When the gas-phase reaction AlCl2(OMe) → AlCl(OMe) + Cl is calculated with a collision-limit estimate on r2SCAN-D4//PBE0-D3(BJ) (remark: not checked against measurements), the log10(k∞,max/s⁻¹) at 200 °C is -36.1, the log10(k∞,max/s⁻¹) at 300 °C is -26.9 and the log10(k∞,max/s⁻¹) at 400 °C is -20.4.

When the gas-phase reaction Ge(NHMe)4 → Ge(NHMe)3 + NHMe is calculated with a collision-limit estimate on ωB97M-V//PBE0-D3(BJ) (remark: not checked against measurements), the log10(k∞,max/s⁻¹) at 200 °C is -16.9, the log10(k∞,max/s⁻¹) at 300 °C is -10.5 and the log10(k∞,max/s⁻¹) at 400 °C is -6.0.

We ran a collision-limit estimate on ωB97M-V//PBE0-D3(BJ) on the gas-phase reaction TeHEt → TeH + Et (remark: not checked against measurements; spin-orbit coupling is treated only roughly) and found that its log10(k∞,max/s⁻¹) at 200 °C is -5.0, its log10(k∞,max/s⁻¹) at 300 °C is -1.0 and its log10(k∞,max/s⁻¹) at 400 °C is 1.7.

We ran a collision-limit estimate on ωB97M-V//PBE0-D3(BJ) on the gas-phase reaction In(MeCp) → In + MeCp (remark: not checked against measurements; spin-orbit coupling is treated only roughly) and found that its log10(k∞,max/s⁻¹) at 200 °C is -15.6, its log10(k∞,max/s⁻¹) at 300 °C is -10.0 and its log10(k∞,max/s⁻¹) at 400 °C is -6.0.

We ran a collision-limit estimate on ωB97M(2)//PBE0-D3(BJ) on the gas-phase reaction Si(NH2)(OMe)3 → Si(OMe)3 + NH2 (remark: not checked against measurements) and found that its log10(k∞,max/s⁻¹) at 200 °C is -35.3, its log10(k∞,max/s⁻¹) at 300 °C is -26.0 and its log10(k∞,max/s⁻¹) at 400 °C is -19.4.

We ran a collision-limit estimate on ωB97M-V//PBE0-D3(BJ) on the gas-phase reaction Ti(NMe2)3(OtBu) → Ti(NMe2)3 + OtBu (remark: not checked against measurements; unsure, as CCSD(T) disagrees) and found that its log10(k∞,max/s⁻¹) at 200 °C is -28.8, its log10(k∞,max/s⁻¹) at 300 °C is -20.4 and its log10(k∞,max/s⁻¹) at 400 °C is -14.4.

When the gas-phase reaction [ZrF4]2 → 2 ZrF4 is calculated with a collision-limit estimate on PBE0-D3(BJ) (remark: not checked against measurements), the log10(k∞,max/s⁻¹) at 200 °C is 8.2, the log10(k∞,max/s⁻¹) at 300 °C is 9.8 and the log10(k∞,max/s⁻¹) at 400 °C is 11.0.

We ran a collision-limit estimate on r2SCAN-D4//PBE0-D3(BJ) on the gas-phase reaction IrCp(C2H4)2 → Ir(C2H4)2 + Cp (remark: not checked against measurements) and found that its log10(k∞,max/s⁻¹) at 200 °C is -16.7, its log10(k∞,max/s⁻¹) at 300 °C is -10.2 and its log10(k∞,max/s⁻¹) at 400 °C is -5.7.

We ran a collision-limit estimate on PBE0-D3(BJ) on the gas-phase reaction MgCp(NCO) → MgCp + NCO (remark: not checked against measurements) and found that its log10(k∞,max/s⁻¹) at 200 °C is -32.4, its log10(k∞,max/s⁻¹) at 300 °C is -23.6 and its log10(k∞,max/s⁻¹) at 400 °C is -17.3.

When the gas-phase reaction InH → In + H is calculated with a collision-limit estimate on CCSD(T)//PBE0-D3(BJ) (remark: not checked against measurements; spin-orbit coupling is treated only roughly), the log10(k∞,max/s⁻¹) at 200 °C is -11.7, the log10(k∞,max/s⁻¹) at 300 °C is -7.1 and the log10(k∞,max/s⁻¹) at 400 °C is -3.8.

When the gas-phase reaction BiCl2(NH2) → BiCl2 + NH2 is calculated with a collision-limit estimate on CCSD(T)//PBE0-D3(BJ) (remark: not checked against measurements), the log10(k∞,max/s⁻¹) at 200 °C is -8.1, the log10(k∞,max/s⁻¹) at 300 °C is -3.6 and the log10(k∞,max/s⁻¹) at 400 °C is -0.4.

We ran a collision-limit estimate on ωB97M(2)//PBE0-D3(BJ) on the gas-phase reaction RhCl(PF3)2 → Rh(PF3)2 + Cl (remark: not checked against measurements) and found that its log10(k∞,max/s⁻¹) at 200 °C is -23.6, its log10(k∞,max/s⁻¹) at 300 °C is -16.5 and its log10(k∞,max/s⁻¹) at 400 °C is -11.5.

When the gas-phase reaction TeMe(NHtBu) → TeMe + NHtBu is calculated with a collision-limit estimate on PBE0-D3(BJ) (remark: not checked against measurements; spin-orbit coupling is treated only roughly), the log10(k∞,max/s⁻¹) at 200 °C is -2.5, the log10(k∞,max/s⁻¹) at 300 °C is 1.2 and the log10(k∞,max/s⁻¹) at 400 °C is 3.9.

We ran a collision-limit estimate on ωB97M-V//PBE0-D3(BJ) on the gas-phase reaction SnH3(NCO) → SnH3 + NCO (remark: not checked against measurements) and found that its log10(k∞,max/s⁻¹) at 200 °C is -24.2, its log10(k∞,max/s⁻¹) at 300 °C is -16.9 and its log10(k∞,max/s⁻¹) at 400 °C is -11.8.

When the gas-phase reaction RhCp(cod) → RhCp + cod (cod: 1,5-cyclooctadiene) is calculated with a collision-limit estimate on CCSD(T)//PBE0-D3(BJ) (remark: not checked against measurements), the log10(k∞,max/s⁻¹) at 200 °C is -22.4, the log10(k∞,max/s⁻¹) at 300 °C is -15.0 and the log10(k∞,max/s⁻¹) at 400 °C is -9.8.

When the gas-phase reaction AlMe2(NiPr2) → AlMe2 + NiPr2 is calculated with a collision-limit estimate on ωB97M(2)//PBE0-D3(BJ) (remark: not checked against measurements), the log10(k∞,max/s⁻¹) at 200 °C is -23.6, the log10(k∞,max/s⁻¹) at 300 °C is -16.0 and the log10(k∞,max/s⁻¹) at 400 °C is -10.7.